- Sr4Te3S (space group P2/c): HSE theoretical bandgap energy 2.46 eV
- TlCrOsO6 (space group P312, no. 149): r²SCAN number of electrons in occupied 5d states per Os atom 5.1, mean energy of the filled osmium 5d states measured from the Fermi level -5.04 eV, number of electrons in occupied 2p states per O atom 4.8, mean energy of the filled oxygen 2p states measured from the Fermi level -4.15 eV
- CsAcS2 (space group R-3m, no. 166): HSE theoretical bandgap energy 3.57 eV
- Mn3Nb6O11 (space group P-3m1): r²SCAN+U mean Bader basin volume V_Bader of Mn 11.4 Å3, mean Bader basin volume V_Bader of Nb 11.9 Å3, mean Bader basin volume V_Bader of O 12.7 Å3
- Li2AgUBr8 (space group P-1, no. 2): r²SCAN+U me* at 7° from c 3.3 m_0, electron effective mass m* along a direction tilted 17° from the reciprocal axis b* 22 m_0
- Ti10PtSb5 (space group I422, no. 97): r²SCAN real permittivity ε′ at 633 nm -0.84, imaginary relative permittivity (2nk) at 633 nm 14
- Zr3Pt (space group Pm-3n): r²SCAN average volume per atom 20.1 A^3/atom
- GeSiTe3 (space group P-31m, no. 162): r²SCAN+rVV10 ⟨ε2^inter⟩ (800–2500 nm) 9.4
- Ba2InIrO6 (space group C2/m, no. 12): r²SCAN effective electron mass in the b direction 2.5 m_0, electron effective mass me* at 13° from the (001) normal 4.6 m_0, effective mass of electrons at an angle of 13° to the crystallographic a axis 6.8 m_0
- YMgZn (space group P-62m, no. 189): r²SCAN average Y Bader charge 1.49 e, average Mg Bader charge 1.22 e, average Zn Bader charge -2.71 e
- La2Zn7Sn (space group P-4m2, no. 115): r²SCAN enthalpy of formation -0.42 eV atom⁻¹
- CaPd3B (space group P21/m, no. 11): r²SCAN ε2^inter(0.5 eV) 22, ε2^inter(0.75 eV) 30, ε2^inter(1 eV) 31, ε2^inter(1.25 eV) 28, ε2^inter(1.5 eV) 20, ε2^inter(2 eV) 16
- YFeRuGe2 (space group I-4m2, no. 119): r²SCAN principal component of the electric field gradient at the yttrium site -3.82 ×10²¹ V/m², (Vxx − Vyy)/Vzz at the Y site 0.04, principal component of the electric field gradient at the iron site -1.20 ×10²¹ V/m², (Vxx − Vyy)/Vzz at the Fe site 0.71, principal component of the electric field gradient at the ruthenium site 0.38 ×10²¹ V/m², (Vxx − Vyy)/Vzz at the Ru site 0.43
- TaVNi (space group Imma, no. 74): r²SCAN unscreened plasma energy of the conduction electrons 3.33 eV, lowest principal unscreened plasma frequency 2.87 eV, lowest plasmon energy ħω_pl 20.26 eV, −Re(ε)/Im(ε) at a wavelength of 633 nm 0.02, opaque-surface solar absorptance α_sol 37 %, T_vis of a 10 nm film 17 %
- Pd4CuAl5 (space group P4/mmm, no. 123): r²SCAN DOS at the Fermi level 0.25 per eV per atom
- C14H18F6N2O2 (space group P-1, no. 2): r²SCAN+rVV10 distance to the convex hull 253 meV/atom, atomization energy per atom 4.60 eV atom⁻¹, density ρ 1.68 g/cc
- silicon diselenide (space group Cmc21, no. 36): r²SCAN+rVV10 principal component of the electric field gradient at the silicon site -0.62 ×10²¹ V/m², (Vxx − Vyy)/Vzz at the Si site 0.21
- Y2RhGa (space group P21/m): r²SCAN unscreened plasma energy of the conduction electrons 3.29 eV, lowest principal unscreened plasma frequency 2.61 eV, lowest plasmon energy ħω_pl 13.32 eV, −Re(ε)/Im(ε) at a wavelength of 633 nm 0.29, opaque-surface solar absorptance α_sol 41 %, T_vis of a 10 nm film 32 %
- W3PdB3 (space group Cmcm, no. 63): r²SCAN ε2^inter(3 eV) 18, ε2^inter(5 eV) 11
- InGa4Al (space group C2/m, no. 12): r²SCAN width of the hyperbolic frequency range 0.00 eV, ⟨ε2^inter⟩ (800–2500 nm) 89
- Rb2Hg2PdCl8 (space group C2/m, no. 12): r²SCAN+rVV10 number of electrons in occupied 4p states per Rb atom 6.0, Rb 4p-band center vs. VBM (occupied states) -9.29 eV, number of electrons in occupied 5d states per Hg atom 9.9, Hg 5d-band center vs. VBM (occupied states) -6.22 eV, number of electrons in occupied 4d states per Pd atom 8.8, Pd 4d-band center vs. VBM (occupied states) -1.42 eV
- RbU3O9 (space group Cmmm, no. 65): r²SCAN+U number of electrons in occupied 4p states per Rb atom 6.0, Rb 4p-band center vs. VBM (occupied states) -10.61 eV, number of electrons in occupied 6d states per U atom 1.6, U 6d-band center vs. VBM (occupied states) -3.99 eV, number of electrons in occupied 5f states per U atom 2.4, U 5f-band center vs. VBM (occupied states) -2.47 eV
- RuCu2Al3 (space group P4/mmm, no. 123): r²SCAN mean Bader basin volume V_Bader of Ru 23.4 Å3, mean Bader basin volume V_Bader of Cu 17.2 Å3, mean Bader basin volume V_Bader of Al 6.9 Å3
- SrSn2I6 (space group C2/m, no. 12): r²SCAN+rVV10 effective mass of electrons 0.60 m_0